Calculated properties

Task: estimate the r²SCAN+rVV10 result for a gain peak (mostly the umbrella of CH3 bonded to Si) in the infrared difference spectrum (after less before, reacting groups only, field normal to the surface, 20 cm-1 line width) of the step O-H* + SiMe3(NMe2) → O-SiMe3* + HNMe2 on Si(100)-(2×1), with one OH and one H on each dimer, and every OH on the same side of the row (1.2 nm² cell) (remark: the product may have lower forms).
Answer: band position (harmonic approximation) 1267 cm^-1

Q: What does r²SCAN+rVV10 give for a gain peak (mostly the symmetric N-H stretch of weakly hydrogen-bonded NH2 bonded to Si) in the infrared difference spectrum (after less before, reacting groups only, field normal to the surface, 20 cm-1 line width) of the step N-H* + SiMe2(NMe2)2 → N-SiMe(NMe2)2* + CH4 on β-Si3N4(0001) with 6.0 NH2 and 6.0 NH per nm² (1.5 nm² cell) (remark: such values missed their lab check in r2SCAN+rVV10; the product may have lower forms)?
A: The band position (harmonic approximation) is 3467 cm^-1.

Task: estimate the PBEsol result for the band of the antisymmetric deformation of CH3 bonded to N (mixed with the antisymmetric deformation of CH3 bonded to Si; 4 modes per cell) at the reacting site after the step O-H* + SiMe2(NMe2)2 → O-SiMe2(NMe2)* + HNMe2 on hydroxyl-terminated α-Al₂O₃(0001) (15.3 μ-OH/nm²) (cell area 1.4 nm²) (remark: such values missed their lab check in r2SCAN+rVV10; the product may have lower forms).
Answer: intensity-weighted harmonic frequency ΣI_iω_i/ΣI_i 1426 cm^-1

Task: estimate the r²SCAN+rVV10 result for the band of the wag of SiH2 bonded to I and O (mixed with the bend of OH bonded to Si; one mode per cell) at the reacting site before the step O-SiH2I* + H2O → O-SiH2(OH)* + HI (earlier: SiH2I2 binds at O-H and loses I as HI) on low-cristobalite SiO₂(101) (single-silanol coverage: 4.9 nm⁻²) (cell area 1.6 nm²) (remark: such values missed their lab check in r2SCAN+rVV10).
Answer: band position (harmonic approximation) 867 cm^-1

Task: estimate the ωB97X-D3(BJ) result for gaseous SeO3 (name: selenium trioxide).
Answer: harmonic vibrational wavenumber (mode 1 of 6, in increasing order) 289 cm^-1, harmonic vibrational wavenumber (mode 2 of 6, in increasing order) 369 cm^-1, harmonic vibrational wavenumber (mode 3 of 6, in increasing order) 369 cm^-1, harmonic vibrational wavenumber (mode 4 of 6, in increasing order) 978 cm^-1, harmonic vibrational wavenumber (mode 5 of 6, in increasing order) 1089 cm^-1 and harmonic vibrational wavenumber (mode 6 of 6, in increasing order) 1089 cm^-1

Task: estimate the PBEsol at r²SCAN's lattice result for Hᵢ in polar orthorhombic HfO₂ (Pca2₁) (charge -1, C1 symmetry, local vibrational mode: the highest of 3).
Answer: ω_harm (96-site cell, 1 k-point) 1529 cm^-1